1. trigonal Y5C18P4 in P321: r2SCAN+rVV10 formation energy from the elements -0.57 eV atom⁻¹
2. orthorhombic FeTi2TaO8 in Cmmm: r2SCAN+U volume per atom 10.8 Å3/atom